DFT results

| formula | symmetry | system | method | result |
|---|---|---|---|---|
| CuZr2N | R3m | - | PET-OMat-S (machine-learned potential) | cell volume per atom 15.6 Å3/atom |
| SrCaO2 | P4/mmm | at 2 GPa | r²SCAN | unit cell dimension a 3.520 Å; unit cell dimension c 4.974 Å; mass density 4.303 g cm⁻³; ⟨d_NN⟩ 2.487 Å; minimum first-shell distance around O 2.487 Å; longest O–X distance (X = first-shell neighbor) 2.489 Å |